Li4NbO4 (I4/m), (001) in-plane biaxial strain of +2%
functional: GGA-PBEsol
density of states within about 0.2 eV of the Fermi energy: 0.029 states/eV per atom
total energy per atom referenced to zero strain: 3.236 meV/atom
mean biaxial stress (tension positive): 2.845 GPa

In6PAs5 (Pm), +4.5% [001]/[100] shear strain
functional: r²SCAN
total energy per atom referenced to zero strain: 4.437 meV/atom
shearing stress: 1.122 GPa